According to r2SCAN+rVV10, for the best-conducting or the mean polarisation, tetragonal Lu<sub>2</sub>CdIn<sub>4</sub>Sn [I4/mmm] has a lowest plasmon excitation energy (polarization-averaged or polarized along the best-conducting direction) of 12.60 eV. According to r2SCAN, for the best-conducting or the mean polarisation, tetragonal Ba<sub>2</sub>Po<sub>5</sub>Te [P4/mmm] has a lowest plasmon excitation energy (polarization-averaged or polarized along the best-conducting direction) of 2.97 eV. At the PBEsol, for the best-conducting or the mean polarisation level, monoclinic KNb<sub>3</sub>S<sub>6</sub> [P2<sub>1</sub>/m] (wavelength: 555, thickness: 200) (remark: above a zero of ε1 at 0.76 eV that is too damped to count) shows a lowest plasmon excitation energy (polarization-averaged or polarized along the best-conducting direction) of 17.86 eV. At the r2SCAN+rVV10, for the best-conducting or the mean polarisation level, Zr2NCl2 [P-3m1] shows a lowest plasmon excitation energy (polarization-averaged or polarized along the best-conducting direction) of 11.51 eV.